Computed values

Formula & Space group & System & Functional & Remark & Result \\
\hline
SnSr$_{2}$O$_{2}$SeS & Cm & (100) in-plane biaxial strain of +0.5% & PBEsol & - & energy relative to the unstrained structure 0.354 meV/atom; average in-plane stress (tensile positive) 0.557 GPa \\
PtAu4 & I4/m & -0.75% biaxial strain in the (100) plane & PET-OMAD-S (machine-learned potential) & - & energy relative to the unstrained structure 0.588 meV/atom; average in-plane stress (tensile positive) -0.779 GPa \\
ε-Ag3Sn & Pmmn & -1.5% uniaxial strain along [010] & r2SCAN & - & energy relative to the unstrained structure 1.019 meV/atom; applied uniaxial stress (σ > 0 for tension) -1.288 GPa \\
Nb$_{3}$B$_{4}$ & Immm & (100) in-plane biaxial strain of -1.6% & MACE-MPA-0 (machine-learned potential) & - & energy relative to the unstrained structure 10.78 meV/atom; average in-plane stress (tensile positive) -10.49 GPa \\
In2Ga3NAs4 & R3m & +1% biaxial strain in the (0001) plane & r²SCAN+rVV10 & - & energy relative to the unstrained structure 2.162 meV/atom; average in-plane stress (tensile positive) 1.564 GPa \\
CdMg$_{2}$CaO$_{4}$ & Cmmm & (001) in-plane biaxial strain of +1.5% & r²SCAN+D3(BJ)-ATM & - & energy relative to the unstrained structure 4.646 meV/atom; average in-plane stress (tensile positive) 4.216 GPa \\
Li3N & Pm-3m & +2% uniaxial strain along [001], other dimensions held & BEEF-vdW & - & energy relative to the unstrained structure 1.705 meV/atom; applied uniaxial stress (σ > 0 for tension) 2.161 GPa \\
RhAsSe & P2$_{1}$3 & (111) in-plane biaxial strain of -1.5% & PBEsol & - & energy relative to the unstrained structure 6.807 meV/atom; average in-plane stress (tensile positive) -4.302 GPa \\
Ga$_{2}$Cu$_{2}$STe$_{3}$ & C2 & [100], [010] shear strain component = +5.4% & PBEsol & - & energy relative to the unstrained structure 8.929 meV/atom; σ$_{shear}$ 2.171 GPa \\
zircon-type yttrium orthovanadate & - & under biaxial strain of -4.5% in the (001) plane, other dimensions fixed & r2SCAN & - & energy relative to the unstrained structure 60.54 meV/atom; average in-plane stress (tensile positive) -18.38 GPa \\
BiGaMg$_{2}$O$_{6}$ & R3 & (10$\bar{1}$0) in-plane biaxial strain of -1.5% & PBEsol & - & energy relative to the unstrained structure 4.348 meV/atom; average in-plane stress (tensile positive) -4.265 GPa \\
rocksalt barium monoxide & Fm$\bar{3}$m & (001) in-plane biaxial strain of -1.2% & r²SCAN+D4 & - & energy relative to the unstrained structure 3.296 meV/atom; average in-plane stress (tensile positive) -1.951 GPa \\
In$_{2}$Mg$_{2}$O$_{5}$ & R3m & +3% [0001] uniaxial strain, lateral dimensions fixed & r2SCAN & - & energy relative to the unstrained structure 7.367 meV/atom; applied uniaxial stress (σ > 0 for tension) 5.969 GPa \\
Ruddlesden-Popper Sr2TiO4 & I4/mmm & +1% biaxial strain in the (110) plane & SCAN+rVV10 & - & energy relative to the unstrained structure 2.086 meV/atom; average in-plane stress (tensile positive) 2.779 GPa \\
Mg2Si & Fm-3m & -2% biaxial strain in the (111) plane & LAK & - & energy relative to the unstrained structure 8.335 meV/atom; average in-plane stress (tensile positive) -3.295 GPa \\
calcium ferrite-type strontium indate & - & (001) in-plane biaxial strain of -1.6% & PET-MAD-S 1.6+D3(BJ) (machine-learned potential) & - & energy relative to the unstrained structure 5.570 meV/atom; average in-plane stress (tensile positive) -4.347 GPa \\
AlZnPS & R3m & under biaxial strain of +2% in the (10$\bar{1}$0) plane, other dimensions fixed & PBEsol & - & energy relative to the unstrained structure 8.476 meV/atom; average in-plane stress (tensile positive) 3.602 GPa \\
ordered GeS$_{0.25}$Se$_{0.25}$Te$_{0.5}$ & R3m & -1.5% biaxial strain parallel to (0001), zero out-of-plane strain & r2SCAN & - & energy relative to the unstrained structure 4.497 meV/atom; average in-plane stress (tensile positive) -1.979 GPa \\
Ga5PAsSb3 & R3m & +1.6% biaxial strain in the (10-10) plane, other dimensions held & HSE06 & - & energy relative to the unstrained structure 6.003 meV/atom; average in-plane stress (tensile positive) 2.263 GPa \\
Y$_{2}$CS & R3m & under biaxial strain of -2.25% in the (11$\bar{2}$0) plane, other dimensions fixed & MS1 & - & energy relative to the unstrained structure 17.39 meV/atom; average in-plane stress (tensile positive) -6.554 GPa \\
TaPt5 & C2/m & -3% biaxial strain in the (001) plane & EAM (force field) & - & energy relative to the unstrained structure 11.39 meV/atom; average in-plane stress (tensile positive) -4.066 GPa \\
HgZn4Te5 & R3m & +1.5% uniaxial strain along [1-100] & vdW-DF-C09 & - & energy relative to the unstrained structure 1.109 meV/atom; applied uniaxial stress (σ > 0 for tension) 0.796 GPa \\
RbCsHOCl & P1 & (001) in-plane biaxial strain of -0.75% & GAM & - & energy relative to the unstrained structure 0.646 meV/atom; average in-plane stress (tensile positive) -0.272 GPa \\
Sn$_{3}$S$_{2}$Se$_{4}$ & P$\bar{3}$m1 & (0001) in-plane biaxial strain of +3% & PET-OMAD-S+D3(BJ) (machine-learned potential) & doubtful: it relaxed to a cell whose proportions differ from the given one's by over 8% & energy relative to the unstrained structure 11.66 meV/atom; average in-plane stress (tensile positive) 2.601 GPa \\